{"formula": "non-crystalline InGaZnO4", "case": "O atom (bonded to 1 In, 1 Ga and 1 Zn; 3.32 Å from the defect) at an O vacancy (charge +2; the missing O was bonded to 2 Ga and 1 Zn; nearest metals Ga at 2.1 Å, Zn at 2.2 Å, Ga at 2.6 Å, Zn at 3.0 Å and In at 3.2 Å)", "xc": "LAK on r2SCAN geometries", "remark": "such values missed their lab check; a learned potential made the glass", "¹⁷O quadrupole coupling C_Q (eQV_zz/h) [MHz]": 5.04}
{"formula": "amorphous In-Ga-Zn oxide (In:Ga:Zn = 1:4:1)", "case": "O atom (neighbours Ga at 1.82 Å (which has 4 O), Zn at 1.90 Å (4 O), Ga at 1.92 Å (3 O); 3.29 Å from the defect) at an O vacancy holding one H (charge -1; as H on metal; the missing O was bonded to 1 In and 2 Ga; nearest metals Ga at 1.7 Å, In at 1.8 Å, Ga at 2.3 Å, Ga at 3.2 Å and Ga at 3.3 Å)", "xc": "r²SCAN", "remark": "such values missed their lab check; a learned potential made the glass; metals trap two of the electrons, and in HSE06 such forms are almost never as stable as charge +1", "¹⁷O quadrupole coupling C_Q (eQV_zz/h) [MHz]": 4.58, "asymmetry ηQ of the quadrupole coupling tensor": 0.16}